1. ordered In0.5Ga0.5Sb in P3m1: TASK (remark: doubtful: the gap is so narrow that the bands may be crossed or inverted) calculated minimum vertical band gap 0.139 eV [measured: In0.5Ga0.5Sb (alloy, F-43m): band gap = 0.34 eV]